{"compound": "ScBi3V2O9", "space_group": "C2/m, No. 12", "method": "MACE-MPA-0 (machine-learned potential)", "frequency of the lowest Γ-point optical mode (negative values denote imaginary frequencies) [cm⁻¹]": -166.6}
{"compound": "BaCdSb2", "space_group": "P4/nmm, No. 129", "method": "GGA-PBEsol", "frequency of the lowest Γ-point optical mode (negative values denote imaginary frequencies) [cm⁻¹]": -98.87}
{"compound": "wurtzite ZnTe", "space_group": "P63mc, No. 186", "method": "PET-MAD-S 1.6+D3(BJ) (machine-learned potential)", "frequency of the lowest Γ-point optical mode (negative values denote imaginary frequencies) [cm⁻¹]": 45.16}
{"compound": "Rb2Al2PbSn", "space_group": "P4mm, No. 99", "method": "MACE-MPA-0 (machine-learned potential)", "frequency of the lowest Γ-point optical mode (negative values denote imaginary frequencies) [cm⁻¹]": 39.20}
{"compound": "Cd4ZnS4Se", "space_group": "R3m, No. 160", "method": "Stillinger-Weber (force field)", "frequency of the lowest Γ-point optical mode (negative values denote imaginary frequencies) [cm⁻¹]": 51.88}
{"compound": "Sc3PBi2", "space_group": "P-3m1, No. 164", "method": "SevenNet-0 (machine-learned potential)", "frequency of the lowest Γ-point optical mode (negative values denote imaginary frequencies) [cm⁻¹]": 62.34}
{"compound": "Mg4Zn3O7", "space_group": "R3m, No. 160", "method": "MACE-MPA-0+D3(BJ) (machine-learned potential)", "frequency of the lowest Γ-point optical mode (negative values denote imaginary frequencies) [cm⁻¹]": 71.01}
{"compound": "CH2ClI", "space_group": "Pna21, No. 33", "method": "r²SCAN+D3(BJ)", "frequency of the lowest Γ-point optical mode (negative values denote imaginary frequencies) [cm⁻¹]": 12.94}
{"compound": "Bi5SbS4Te5", "space_group": "P3m1", "method": "PET-OMat-S+D3(BJ) (machine-learned potential)", "frequency of the lowest Γ-point optical mode (negative values denote imaginary frequencies) [cm⁻¹]": 15.46}
{"compound": "C18H12N2S2", "space_group": "P-1, No. 2", "method": "rVV10", "frequency of the lowest Γ-point optical mode (negative values denote imaginary frequencies) [cm⁻¹]": 44.23}
{"compound": "TaPd2Cu", "space_group": "I4/mmm", "method": "EAM (force field)", "remark": "doubtful: it relaxed to a cell whose proportions differ from the given one's by over 8%", "frequency of the lowest Γ-point optical mode (negative values denote imaginary frequencies) [cm⁻¹]": 110.0}
{"compound": "Ti4Al3", "space_group": "P6/mmm, No. 191", "method": "SevenNet-0 (machine-learned potential)", "frequency of the lowest Γ-point optical mode (negative values denote imaginary frequencies) [cm⁻¹]": 105.1}
{"compound": "CH6F6N3As", "space_group": "R-3m, No. 166", "method": "PET-OMat-S+D3(BJ) (machine-learned potential)", "frequency of the lowest Γ-point optical mode (negative values denote imaginary frequencies) [cm⁻¹]": 61.17}
{"compound": "Ga3AsTe3", "space_group": "R3m, No. 160", "method": "PET-OMAD-S (machine-learned potential)", "frequency of the lowest Γ-point optical mode (negative values denote imaginary frequencies) [cm⁻¹]": -35.91}
{"compound": "Ba2HgSe2F2", "space_group": "P-4m2, No. 115", "method": "SevenNet-0+D3(BJ) (machine-learned potential)", "frequency of the lowest Γ-point optical mode (negative values denote imaginary frequencies) [cm⁻¹]": 32.28}
{"compound": "BaPd2Si", "space_group": "P63/mmc, No. 194", "method": "PET-OMAD-S (machine-learned potential)", "frequency of the lowest Γ-point optical mode (negative values denote imaginary frequencies) [cm⁻¹]": 32.50}